Computed values

Within SOGGA, PtCdBa [P4/nmm, no. 129] is found to have a compression modulus of 51 GPa.
Within PBEsol, Zr<sub>2</sub>Si [P4/nmm, no. 129] is found to have a compression modulus of 129 GPa.
Within r2SCAN, FeRbF<sub>6</sub> [R-3m, no. 166] is found to have a compression modulus of 21 GPa.
Within LDA, BeMgO2 [I-42d] is found to have a compression modulus of 168 GPa.
Within PBEsol, Cs2NaSbBr6 [Fm-3m] is found to have a compression modulus of 17 GPa.
GaInSeTe [R3m, no. 160] was studied in r²SCAN+D3(BJ), where its compression modulus equals 26 GPa.
TaSiNi<sub>12</sub>Ga<sub>2</sub> [I4/mmm, no. 139] was studied in MACE-MPA-0 (machine-learned potential), where its compression modulus equals 191 GPa.
Within PET-OMat-S (machine-learned potential), AgCd2AlSe4 [P1] (P1 order with 58% unlike pairs) is found to have a compression modulus of 40 GPa.
NiRuSc<sub>2</sub> [P4/mmm, no. 123] was studied in PBEsol, where its compression modulus equals 137 GPa.
Within MEAM (force field), Ni<sub>5</sub>Mn<sub>4</sub> [I4/mmm, no. 139] (remark: not the ground state) is found to have a compression modulus of 162 GPa.
Mg<sub>3</sub>BeTeS<sub>3</sub> [Amm2, no. 38] was studied in PET-OMAD-S+D3(BJ) (machine-learned potential), where its compression modulus equals 59 GPa.
VNbSe<sub>4</sub> [Pm, no. 6] (on the lattice of NbMoSe4) was studied in rVV10, where its compression modulus equals 45 GPa.
Co<sub>4</sub>WTa<sub>5</sub> [P4/mmm, no. 123] was studied in EAM (force field), where its compression modulus equals 173 GPa.
In3GaSe4 [R3m] was studied in PET-MAD-S 1.6+D3(BJ) (machine-learned potential), where its compression modulus equals 30 GPa.
Within GAM, β-cristobalite-type GeO<sub>2</sub> [I-42d, no. 122] is found to have a compression modulus of 31 GPa. In the lab, GeO2 (rutile, P42/mnm) shows a bulk modulus of 265 GPa.
Cs2OsCl2Br4 [I4/mmm] was studied in SevenNet-0 (machine-learned potential), where its compression modulus equals 7 GPa.
Within PET-MAD-S 1.6 (machine-learned potential), Pb<sub>2</sub>Ga<sub>2</sub>KCs [P4mm, no. 99] (remark: doubtful: it relaxed to a cell whose proportions differ from the given one's by over 8%) is found to have a compression modulus of 19 GPa.
Within PET-MAD-S 1.6 (machine-learned potential), TaHfW2 [Fm-3m] is found to have a compression modulus of 183 GPa.
Ir<sub>3</sub>Pt<sub>4</sub>W [I4/mmm, no. 139] was studied in PET-OMat-S (machine-learned potential), where its compression modulus equals 284 GPa.
CdLiRbSe<sub>2</sub> [I-4m2, no. 119] was studied in SevenNet-0 (machine-learned potential), where its compression modulus equals 17 GPa.
Within PBEsol, MgHgBeS3 [P3m1] is found to have a compression modulus of 65 GPa.
Within PBEsol, OsP<sub>4</sub> [C222<sub>1</sub>, no. 20] is found to have a compression modulus of 175 GPa.
Within PET-MAD-S 1.6 (machine-learned potential), Hf3PbC2 [P63/mmc] is found to have a compression modulus of 150 GPa.
PtMo<sub>3</sub>B<sub>4</sub> [Pmmm, no. 47] was studied in PET-OMat-S (machine-learned potential), where its compression modulus equals 276 GPa.
CaRhO6Br [P312] (on the lattice of SrRhO6Br) was studied in MACE-MPA-0+D3(BJ) (machine-learned potential), where its compression modulus equals 43 GPa.
Within HSE06, BaSrMgH6 [P3m1] is found to have a compression modulus of 42 GPa.
Al<sub>2</sub>Cr<sub>3</sub>TaC<sub>2</sub> [P3m1, no. 156] was studied in r2SCAN, where its compression modulus equals 200 GPa.
Within SevenNet-0 (machine-learned potential), NbRh2Cu3Al2 [P3m1] is found to have a compression modulus of 174 GPa.
Within PET-MAD-S 1.6 (machine-learned potential), InHg<sub>2</sub>AgS<sub>4</sub> [Cm, no. 8] is found to have a compression modulus of 51 GPa.
GaBAs<sub>2</sub> [R3m, no. 160] was studied in PBEsol, where its compression modulus equals 92 GPa.
WLuN<sub>3</sub> [R3c, no. 161] was studied in r2SCAN, where its compression modulus equals 183 GPa.
VMg<sub>5</sub>O<sub>6</sub> [C2/m, no. 12] was studied in PBEsol, where its compression modulus equals 168 GPa.